DFT results

## reaction [Cu(H2O)6]²⁺ + C3H10N2 ⇌ [Cu(C3H10N2)(H2O)3]²⁺ + 3 H2O in aqueous solution, ligand, in any protonation state: 1,3-diaminopropane
LC-ωPBE-D3(BJ)/SMD//B3LYP-D4 with no outer waters results
remark: the same calculation in ωB97M-V/SMD missed its lab check; the method's mean absolute error on like measurements is 8.8 log units; a structure keeps a stray imaginary mode
log stability constant (log₁₀ K) at 25 °C: 22.7

## the aqueous equilibrium [In(H2O)6]³⁺ + C3H6NO2⁻ ⇌ [In(C3H7NO2)(OH)(H2O)4]²⁺ + H2O, ligand, in any protonation state: β-alaninate
ωB97M-V/SMD//B3LYP-D4 with 12 explicit outer waters plus a DLPNO-CCSD(T) correction found without them results
remark: the same calculation in ωB97M-V/SMD missed its lab check; the method's mean absolute error on like measurements is 2.3 log units
log stability constant (log₁₀ K) at 25 °C: 10.9

## ZrCl2(H2O)6²⁺ + Cl⁻ = ZrCl3(H2O)4⁺ + 2 H2O (aqueous)
LC-ωPBE-D3(BJ)/SMD//B3LYP-D4 with no outer waters results
remark: the same calculation in ωB97M-V/SMD missed its lab check; the method's mean absolute error on like measurements is 8.8 log units
log stability constant (log₁₀ K) at 25 °C: 11.1

## [In(H2O)6]³⁺ + C3H3NS ⇌ [In(C3H3NS)(H2O)5]³⁺ + H2O in water, ligand, in any protonation state: thiazole
ωB97M-V/SMD//B3LYP-D4 with 12 explicit outer waters plus a DLPNO-CCSD(T) correction found without them results
remark: the same calculation in ωB97M-V/SMD missed its lab check; the method's mean absolute error on like measurements is 2.3 log units
log stability constant (log₁₀ K) at 25 °C: 1.6

## [In(H2O)6]³⁺ + CH4N2S ⇌ [In(CH4N2S)(H2O)5]³⁺ + H2O in water, ligand, in any protonation state: thiourea
LC-ωPBE-D3(BJ)/SMD//B3LYP-D4 with no outer waters results
remark: the same calculation in ωB97M-V/SMD missed its lab check; the method's mean absolute error on like measurements is 8.8 log units
log stability constant (log₁₀ K) at 25 °C: 3.4

## solution-phase binding step F⁻ + [SiF5(H2O)]⁻ ⇄ [SiF6]²⁻ + H2O (solvent: water)
ωB97M-V/SMD//B3LYP-D4 with 12 explicit outer waters results
remark: this method missed its lab check; the method's mean absolute error on like measurements is 1.8 log units
log stability constant (log₁₀ K) at 25 °C: 0.6
ΔrG⦵(25 °C): -3.7 kJ/mol

## CHO2⁻ binding to [Ga(H2O)6]³⁺ in water (giving [Ga(CHO2)(H2O)5]²⁺ + H2O), ligand, in any protonation state: formate
ωB97M-V/C-PCM//B3LYP-D4 with no outer waters results
remark: the same calculation in ωB97M-V/SMD missed its lab check
log stability constant (log₁₀ K) at 25 °C: 20.6

## aqueous equilibrium [CeF3(H2O)3] + F⁻ + H2O ⇌ [CeF4(H2O)4]⁻
r²SCAN-D4/SMD//B3LYP-D4 with 12 explicit outer waters results
remark: the same calculation in ωB97M-V/SMD missed its lab check; the method's mean absolute error on like measurements is 1.9 log units; Ce's f orbital was held fixed, which can move it by several kJ/mol
log stability constant (log₁₀ K) at 25 °C: 2.1

## conversion of [Zn(H2O)6]²⁺ to the neutral complex [Zn(C4H4O6)(H2O)5] in aqueous solution by uptake of C4H4O6²⁻ and loss of H2O, ligand, in any protonation state: L-tartrate
ωB97M-V/SMD//B3LYP-D4 with 12 explicit outer waters results
remark: this method missed its lab check; the method's mean absolute error on like measurements is 1.8 log units
log stability constant (log₁₀ K) at 25 °C: 6.2
ΔrG⦵(25 °C): -35.3 kJ/mol

## conversion of [Zn(H2O)6]²⁺ to the neutral complex [Zn(SO3)(H2O)5] in aqueous solution by uptake of SO3²⁻ and loss of H2O, ligand, in any protonation state: sulfite
PBE0-D3(BJ)/SMD//B3LYP-D4 with 12 explicit outer waters results
remark: the same calculation in ωB97M-V/SMD missed its lab check; the method's mean absolute error on like measurements is 2.2 log units
log stability constant (log₁₀ K) at 25 °C: 6.8

## reaction [Hg(NH3)3(H2O)2]²⁺ + NH3 ⇌ [Hg(NH3)4]²⁺ + 2 H2O in aqueous solution
DLPNO-CCSD(T)/CBS//B3LYP-D4 plus ωB97M-V/SMD solvation with no outer waters results
remark: the same calculation in ωB97M-V/SMD missed its lab check; the method's mean absolute error on like measurements is 9.5 log units
log stability constant (log₁₀ K) at 25 °C: 5.2

## the aqueous equilibrium [Al(H2O)6]³⁺ + C5HF6O2⁻ ⇌ [Al(C5HF6O2)(H2O)4]²⁺ + 2 H2O, ligand, in any protonation state: hexafluoroacetylacetonate
ωB97M-V/SMD//B3LYP-D4 with 12 explicit outer waters results
remark: this method missed its lab check; the method's mean absolute error on like measurements is 1.8 log units
log stability constant (log₁₀ K) at 25 °C: 4.0
ΔrG⦵(25 °C): -22.7 kJ/mol